Simulation summary

Calculations on tetragonal silver tantalate(1 0 0) (11.0 Å thick layer) with DFT (PBEsol) yield a surface energy of 1.0 J m⁻².
With HSE06 hybrid DFT, we obtain for the (11-20) surface of Hf3N (space group P6322) (8.3 Å film) (remark: doubtful: it includes the strain energy of another functional's geometry) a surface energy of 2.8 J m⁻².
With HSE06 hybrid DFT, we obtain for monoclinic MnSe2O5(0 0 1) (space group C2/c, #15) (10.2 Å thick layer) a surface energy of 0.2 J m⁻².
With SevenNet-0 (machine-learned potential), we obtain for cubic GaNiPdTi(1 1 0) (space group F-43m, #216) (4.2 Å thick layer) a surface energy of 1.2 J m⁻².
With MS-PBEl, we obtain for monoclinic Au2Ba8P(1 1 0) (space group C2/m, #12) (15.9 Å thick layer) (remark: doubtful: it includes the strain energy of another functional's geometry) a surface energy of 0.3 J m⁻².
Calculations on the (110) surface of ScZrRuAg (space group P4mm) (6.7 Å film) with DFT (PBEsol) yield a surface energy of 1.6 J m⁻².
Calculations on beta-HCoO2(10-10) (4.1 Å thick layer) with TM (remark: doubtful: it includes the strain energy of another functional's geometry) yield a surface energy of 2.2 J m⁻².
Calculations on the (100) surface of Ca2Pd3 (space group P4/mbm) (7.0 Å film) with r2SCAN+rVV10+SOC (remark: doubtful: it includes the strain energy of another functional's geometry) yield a surface energy of 1.2 J m⁻².
Calculations on orthorhombic CsCNSe(0 1 0) (space group Pnma, #62) (15.9 Å thick layer) with rSCAN (remark: doubtful: it includes the strain energy of another functional's geometry) yield a surface energy of 0.1 J m⁻².
With HSEsol, we obtain for monoclinic LiPoO2Br(0 1 0) (space group P2_1/m, #11) (8.2 Å thick layer) (remark: doubtful: it includes the strain energy of another functional's geometry) a surface energy of 0.4 J m⁻².
With WC, we obtain for the (010) surface of CaAs2 (space group P21/m) (5.7 Å film) (remark: doubtful: it includes the strain energy of another functional's geometry) a surface energy of 0.9 J m⁻².
Calculations on the (100) surface of MgHg4Se5 (space group I-4m2) (6.5 Å film) with DFT (PBEsol) yield a surface energy of 0.3 J m⁻².
With MACE-MPA-0 (machine-learned potential), we obtain for orthorhombic ordered Hf0.5Ti0.5Se2(1 1 0) (space group Imma, #74) (10.3 Å thick layer) a surface energy of 0.3 J m⁻².
Calculations on tetragonal Pd4W(0 0 1) (space group I4/m, #87) (3.8 Å thick layer) with PET-OMat-S (machine-learned potential) yield a surface energy of 1.8 J m⁻².
With r2SCAN meta-GGA, we obtain for trigonal Sr3SSe2(11-20) (space group P-3m1, #164) (6.5 Å thick layer) a surface energy of 0.9 J m⁻².
Calculations on the (10-10) surface of YNi2CuGa4 (space group R-3m) (3.5 Å film) with DFT (PBEsol) (remark: doubtful: the cells may differ in a second way, such as a distortion that only some of them made, so their differences needn't come from the stated change) yield a surface energy of 1.6 J m⁻².
With r2SCAN+D3(BJ)-ATM, we obtain for monoclinic ordered Cd0.4Hg0.2Zn0.4S(0 1 0) (space group Cm, #8) (4.0 Å thick layer) a surface energy of 0.4 J m⁻².
With rev-vdW-DF2, we obtain for cubic HfCdF6(0 0 1) (space group Fm-3m, #225) (12.6 Å thick layer) (remark: doubtful: it includes the strain energy of another functional's geometry) a surface energy of 0.3 J m⁻².
With PET-OMAD-S (machine-learned potential), we obtain for monoclinic CsTeSe3(0 0 1) (space group P2_1/c, #14) (6.5 Å thick layer) a surface energy of 0.2 J m⁻².
With DFT-LDA, we obtain for rhombohedral BiLi2CsBr6(11-20) (space group R-3, #148) (10.4 Å thick layer) (remark: doubtful: it includes the strain energy of another functional's geometry) a surface energy of 0.2 J m⁻².
With SevenNet-0 (machine-learned potential), we obtain for hexagonal NiTiSi(10-10) (space group P-62m, #189) (20.9 Å thick layer) a surface energy of 2.3 J m⁻².
Calculations on orthorhombic CuPd2Hf(1 0 0) (space group Pmmn, #59) (9.1 Å thick layer) with PET-OMAD-S (machine-learned potential) yield a surface energy of 1.7 J m⁻².
Calculations on tetragonal Zr2Ge(1 0 0) (space group I4/mmm, #139) (7.8 Å thick layer) with DFT (PBEsol) yield a surface energy of 2.0 J m⁻².
With DFT-LDA, we obtain for tetragonal In2ScY2(1 0 1) (space group P4/mbm, #127) (7.6 Å thick layer) (remark: doubtful: it includes the strain energy of another functional's geometry) a surface energy of 1.4 J m⁻².
With SevenNet-0 (machine-learned potential), we obtain for tetragonal lithium oxide(1 0 1) (space group P4_2/mnm, #136) (10.0 Å thick layer) a surface energy of 0.7 J m⁻².
With HISS, we obtain for the (10-10) surface of Sc2Co3Si (space group P63/mmc) (4.3 Å film) (remark: doubtful: it includes the strain energy of another functional's geometry) a surface energy of 0.7 J m⁻².
Calculations on cubic chromium(3 1 1) (space group Im-3m, #229) (8.9 Å thick layer) with MACE-MPA-0 (machine-learned potential) yield a surface energy of 3.7 J m⁻². In the lab, Cr (Im-3m) shows a mean surface energy of 2.3 J/m² (solid at melting point).
With PET-MAD-S 1.6+D3(BJ) (machine-learned potential), we obtain for tetragonal SnFr2I4(1 0 0) (space group I4/mmm, #139) (9.2 Å thick layer) a surface energy of 0.2 J m⁻².
With DFT (PBEsol), we obtain for the (100) surface of BaAu2GaGe (space group P4/nmm) (6.9 Å film) a surface energy of 0.8 J m⁻².
Calculations on tetragonal Ni7As2Te(1 0 0) (space group I4/mmm, #139) (7.6 Å thick layer) with DFT (PBEsol) yield a surface energy of 0.9 J m⁻².
With PET-MAD-S 1.6 (machine-learned potential), we obtain for orthorhombic ordered In0.8Ga0.2Te(0 1 0) (space group Immm, #71) (6.1 Å thick layer) a surface energy of 0.2 J m⁻².
Calculations on monoclinic Ga2ZnSr2(0 1 0) (space group C2/m, #12) (4.7 Å thick layer) with HSE06 hybrid DFT (remark: doubtful: it includes the strain energy of another functional's geometry) yield a surface energy of 0.6 J m⁻².